Q: What does r2SCAN give for the (010) surface of Y2Zr2O7 (Amm2)?
A: The γ_surf is 0.93 J m⁻².